Calculated properties

K2BaCu3As3 (space group P-62m) / r2SCAN+rVV10 / G: 25 GPa / modulus of elasticity: 66 GPa
lanthanum oxyiodide (space group R3̄m, #166) / r2SCAN+rVV10 / G: 18 GPa / modulus of elasticity: 46 GPa
Tl₃ScO₃ (space group P2₁/m, #11) / r2SCAN+rVV10 / G: 17 GPa / modulus of elasticity: 43 GPa
EuNi₂Si₂ (space group I4/mmm, #139) / r²SCAN / G: 63 GPa / modulus of elasticity: 160 GPa
Ni₃Pd₃Si₂B (space group P6̄2m, #189) / r²SCAN / G: 66.3 GPa / modulus of elasticity: 181 GPa
Th₂Pt₂In (space group P4/mbm, #127) / r²SCAN / G: 41 GPa / modulus of elasticity: 110 GPa
NaLiBe2N2 (space group P2/c) / r2SCAN+rVV10 / G: 25 GPa / modulus of elasticity: 62 GPa
MgAuAs (space group P6₃mc, #186) / r²SCAN / G: 15 GPa / modulus of elasticity: 42 GPa
sodium bismuthate (space group Pnma, #62) / r²SCAN / G: 68.9 GPa / modulus of elasticity: 169 GPa
LuIr2Si2 (space group P4/nmm) / r²SCAN / G: 66 GPa / modulus of elasticity: 177 GPa
TaWOs (space group I4mm, #107) / r²SCAN / G: 117.3 GPa / modulus of elasticity: 312 GPa
CsNa₂I₃ (space group Immm, #71) / r2SCAN+rVV10 / G: 7 GPa / modulus of elasticity: 18 GPa
TiV₃C₄ (space group Pm3̄m, #221) / r²SCAN / G: 221 GPa / modulus of elasticity: 534 GPa
Y2ZrBe4S (space group R-3m) / r²SCAN / G: 73 GPa / modulus of elasticity: 174 GPa
cubic niobium-tin / r²SCAN / G: 31 GPa / modulus of elasticity: 88 GPa; vs measured: Young's modulus 130 GPa (A15, polycrystal, 300 K, reacted layer, about 1-2 at.% Cu, slightly Sn-poor, vibrating reed)
Na₂Li₅F₇ (space group P1̄, #2) / r2SCAN+rVV10 / G: 22 GPa / modulus of elasticity: 57 GPa
CoNi₂Be₅ (space group P4/mmm, #123) / r²SCAN / G: 131 GPa / modulus of elasticity: 316 GPa
ScAlB₂O₆ (space group C2/c, #15) / r²SCAN / G: 159 GPa / modulus of elasticity: 389 GPa
Ca₃Gd₂Nb₅N₁₀ (space group R3̄m, #166) / r²SCAN / G: 142 GPa / modulus of elasticity: 349 GPa
HfNiGa (space group P6̄m2, #187) / GGA-PBE / G: 59 GPa / modulus of elasticity: 155 GPa
NiRuAs (space group P4/nmm, #129) / GGA-PBE / G: 39 GPa / modulus of elasticity: 109 GPa
BaGa(BO₃)F₂ (space group P6₃/m, #176) / r2SCAN+rVV10 / G: 46 GPa / modulus of elasticity: 117 GPa
LaB₈ (space group R3̄m, #166) / GGA-PBE / G: 132 GPa / modulus of elasticity: 327 GPa
Al₂O₂ClF (space group P2₁, #4) / r2SCAN+rVV10 / G: 13 GPa / modulus of elasticity: 33 GPa
LiAuF6 (space group R-3) / r²SCAN / G: 18 GPa / modulus of elasticity: 44 GPa
thallium chloride (space group Pnma, #62) / r2SCAN+rVV10 / G: 8 GPa / modulus of elasticity: 21 GPa; vs measured: TlCl (CsCl type, Pm-3m): shear modulus 9.43 GPa (298 K, Hill average from single-crystal constants, ultrasonic pulse); TlCl (Pm-3m): Young's modulus 24 GPa
indium triphosphide (space group R3̄m, #166) / r2SCAN+rVV10 / G: 28 GPa / modulus of elasticity: 74 GPa
wurtz-stannite Li₂CdSnS₄ / r2SCAN+rVV10 / G: 16 GPa / modulus of elasticity: 42 GPa
La₃ZnBr₃ (space group Pm3̄m, #221) / r²SCAN / G: 24 GPa / modulus of elasticity: 62 GPa
LiIrCdH₆ (space group F4̄3m, #216) / r²SCAN / G: 30.6 GPa / modulus of elasticity: 79 GPa
PtIn2 (space group Fm-3m), no spin / r²SCAN / G: 31 GPa / modulus of elasticity: 86 GPa
NaGdRu₄P₄ (space group P4/mmm, #123) / r²SCAN / G: 84 GPa / modulus of elasticity: 202 GPa